CaMg2Bi2 [P-3m1] by r²SCAN → lattice thermal conductivity in its best direction at 300 K by the Boltzmann equation in r2SCAN 4.87 W/(m K)
CaZnOS [P63mc] by r²SCAN → lattice thermal conductivity in its best direction at 300 K by the Boltzmann equation in r2SCAN 7.63 W/(m K)
orthorhombic Na2SnS3 [Cmc21, No. 36] by r²SCAN → lattice thermal conductivity in its best direction at 300 K by the Boltzmann equation in r2SCAN 1.32 W/(m K)
orthorhombic LaGe [Cmcm, No. 63], temperature: 300 by r²SCAN (remark: without scattering by electrons or spins; metallic, and in good metals electrons carry most of the heat; the lattice part leaves out scattering by electrons, so may be too high) → lattice thermal conductivity in its best direction at 300 K by the Boltzmann equation in r2SCAN 6.76 W/(m K), mean lattice thermal conductivity with one isotope of each element at 300 K by the Boltzmann equation in r2SCAN 5.81 W/(m K), lattice thermal conductivity along a at 300 K by the Boltzmann equation in r2SCAN 6.76 W/(m K), lattice thermal conductivity along b at 300 K by the Boltzmann equation in r2SCAN 3.96 W/(m K), lattice thermal conductivity along c at 300 K by the Boltzmann equation in r2SCAN 6.05 W/(m K)
orthorhombic CdZn2Se3 [Imm2, No. 44], temperature: 300 by r2SCAN+rVV10 → lattice thermal conductivity in its best direction at 300 K by the Boltzmann equation in r2SCAN 8.00 W/(m K), mean lattice thermal conductivity with one isotope of each element at 300 K by the Boltzmann equation in r2SCAN 7.39 W/(m K), share of the heat-carrying phonons' scattering that is by four-phonon collisions at 300 K by the Boltzmann equation in r2SCAN 17.8 %, free path beyond which half of the heat is carried at 300 K by the Boltzmann equation in r2SCAN 137.1 nm, lattice thermal conductivity along a at 300 K by the Boltzmann equation in r2SCAN 8.00 W/(m K), lattice thermal conductivity along b at 300 K by the Boltzmann equation in r2SCAN 6.78 W/(m K)
CsTbTe4 [P4/nbm] by r²SCAN → lattice thermal conductivity in its best direction at 300 K by the Boltzmann equation in r2SCAN 1.24 W/(m K)
tetragonal C5N4 [I-4, No. 82], temperature: 300 by r²SCAN → lattice thermal conductivity in its best direction at 300 K by the Boltzmann equation in r2SCAN 467.70 W/(m K), mean lattice thermal conductivity with one isotope of each element at 300 K by the Boltzmann equation in r2SCAN 470.29 W/(m K), share of the heat-carrying phonons' scattering that is by four-phonon collisions at 300 K by the Boltzmann equation in r2SCAN 0.0 %, free path beyond which half of the heat is carried at 300 K by the Boltzmann equation in r2SCAN 425.8 nm, lattice thermal conductivity along a at 300 K by the Boltzmann equation in r2SCAN 460.31 W/(m K), lattice thermal conductivity along b at 300 K by the Boltzmann equation in r2SCAN 460.31 W/(m K)
cubic LaY3O6 [Ia-3, No. 206] by r²SCAN → lattice thermal conductivity in its best direction at 300 K by the Boltzmann equation in r2SCAN 7.07 W/(m K)
monoclinic Bi2O2(SO4) [C2/c, No. 15] by r²SCAN → lattice thermal conductivity in its best direction at 300 K by the Boltzmann equation in r2SCAN 1.73 W/(m K)
orthorhombic Cu2SiS3 [Cmc21, No. 36] by r²SCAN → lattice thermal conductivity in its best direction at 300 K by the Boltzmann equation in r2SCAN 5.88 W/(m K)
Zn2MoO4(TeO3) [P21] by r²SCAN → lattice thermal conductivity in its best direction at 300 K by the Boltzmann equation in r2SCAN 1.70 W/(m K)
monoclinic PbY2Te4 [P2/m, No. 10] by r²SCAN → lattice thermal conductivity in its best direction at 300 K by the Boltzmann equation in r2SCAN 1.46 W/(m K), rise in the lattice thermal conductivity in r2SCAN at 300 K with one isotope of each element 0.32 %
HgAl2Te4 [I-4] by r²SCAN → lattice thermal conductivity in its best direction at 300 K by the Boltzmann equation in r2SCAN 1.88 W/(m K)
tetragonal CaB2C2 [I4/mcm, No. 140] by r2SCAN+rVV10 → lattice thermal conductivity in its best direction at 300 K by the Boltzmann equation in r2SCAN 46.66 W/(m K)
monoclinic Cd2Zn2TeS3 [C2, No. 5] by r2SCAN+rVV10 → lattice thermal conductivity in its best direction at 300 K by the Boltzmann equation in r2SCAN 6.94 W/(m K)
BN [F-43m] by r²SCAN → lattice thermal conductivity in its best direction at 300 K by the Boltzmann equation in r2SCAN 849.88 W/(m K)